glassy InGaZnO4, Ga atom (neighbours O at 1.85, 1.85 and 1.87 Å; H at 1.61 Å; nearest metal Zn at 2.93 Å; 1.61 Å from the defect) at an O vacancy holding one H (charge -1; as H on metal; the missing O was bonded to 1 Ga and 2 Zn; nearest metals Ga at 1.7 Å, Zn at 1.9 Å, Zn at 2.1 Å, Ga at 3.2 Å and Ga at 3.6 Å); HSE06 ΔSCF on r2SCAN geometries (remark: not checked against measurements; a learned potential made the glass; it may ionize in a larger cell; metals trap two of the electrons, and in HSE06 such forms are almost never as stable as charge +1; without the cell's charged background, about 0.2 eV higher per unit of positive charge); core-electron binding energy shift ΔCEBE of Ga 2p from the Ga mean in the defect-free film: -0.01 eV